Simulation summary

Ta₂N (tantalum heminitride) (P3̄1m), Ru diffusion via vacancies, replacing tantalum, with a tantalum-site vacancy as its partner | PBEsol on r²SCAN geometries (remark: not checked against measurements) | solute–vacancy binding energy (positive = attractive) 0.57 eV
Nb2N (P-31m), Mo migration by the vacancy mechanism, on Nb's site, paired with a vacancy of Nb | RPBE on r²SCAN geometries (remark: not checked against measurements) | solute–vacancy binding energy (positive = attractive) 0.18 eV
Ti2AlN (P63/mmc), Co migration by the vacancy mechanism, on Al's site, paired with a vacancy of Al | RPBE on r²SCAN geometries (remark: not checked against measurements) | solute–vacancy binding energy (positive = attractive) -0.04 eV
Ti5Si3 (P63/mcm), Pt migration by the vacancy mechanism, on Ti's site, paired with a vacancy of Ti | PBEsol on r²SCAN geometries (remark: not checked against measurements; a lower electronic state may exist) | solute–vacancy binding energy (positive = attractive) 0.55 eV
RuAl (Pm-3m), Ge migration by the vacancy mechanism, on Al's site, paired with a vacancy of Al | optB86b-vdW on r²SCAN geometries (remark: not checked against measurements; a structure wasn't relaxed in its final electronic state; the vacancy wasn't relaxed in its final electronic state) | solute–vacancy binding energy (positive = attractive) 0.09 eV
NbN (niobium mononitride) (P6̄m2), Ru diffusion via vacancies, replacing nitrogen, with a nitrogen-site vacancy as its partner | DFT (r2SCAN) (remark: not checked against measurements; may not be converged with the cell's size) | solute–vacancy binding energy (positive = attractive) 1.95 eV
RuTi intermetallic (Pm3̄m), Co diffusion via vacancies, replacing ruthenium, with a ruthenium-site vacancy as its partner | PBEsol on r²SCAN geometries (remark: not checked against measurements) | solute–vacancy binding energy (positive = attractive) 0.17 eV
NiSi (nickel monosilicide) (Pnma), Cu diffusion via vacancies, Ni-site species + V_Ni pair, cell setting with b < a < c | PBEsol on r²SCAN geometries (remark: not checked against measurements) | solute–vacancy binding energy (positive = attractive) 0.11 eV
TaC (tantalum monocarbide) (Fm3̄m), Ni diffusion via vacancies, replacing carbon, with a carbon-site vacancy as its partner | DFT (r2SCAN) (remark: not checked against measurements) | solute–vacancy binding energy (positive = attractive) 0.08 eV
HfN (hafnium mononitride) (Fm3̄m), Al diffusion via vacancies, replacing hafnium, with a hafnium-site vacancy as its partner | RPBE on r²SCAN geometries (remark: not checked against measurements) | solute–vacancy binding energy (positive = attractive) 0.24 eV
TiAlN2 (I41/amd), Zn migration by the vacancy mechanism, an ordered alloy, on N's site, paired with a vacancy of N | optB86b-vdW on r²SCAN geometries (remark: not checked against measurements) | solute–vacancy binding energy (positive = attractive) 0.83 eV
NiAl (nickel monoaluminide) (Pm3̄m), Ge diffusion via vacancies, replacing aluminum, with an aluminum-site vacancy as its partner | DFT (r2SCAN) (remark: not checked against measurements) | solute–vacancy binding energy (positive = attractive) 0.24 eV
CoSi₂ (cobalt disilicide) (Fm3̄m), Ni diffusion via vacancies, replacing cobalt, with a cobalt-site vacancy as its partner | optB86b-vdW on r²SCAN geometries (remark: not checked against measurements) | solute–vacancy binding energy (positive = attractive) -0.01 eV
WC (P-6m2), Cu migration by the vacancy mechanism, on W's site, paired with a vacancy of W | DFT (r2SCAN) (remark: not checked against measurements) | solute–vacancy binding energy (positive = attractive) 0.63 eV
TaN (P-6m2), Ni migration by the vacancy mechanism, on N's site, paired with a vacancy of N | optB86b-vdW on r²SCAN geometries (remark: not checked against measurements; may not be converged with the cell's size) | solute–vacancy binding energy (positive = attractive) 0.99 eV
Al₃Sc (scandium trialuminide) (Pm3̄m), Ni diffusion via vacancies, replacing aluminum, with an aluminum-site vacancy as its partner | DFT (r2SCAN) (remark: not checked against measurements) | solute–vacancy binding energy (positive = attractive) -0.10 eV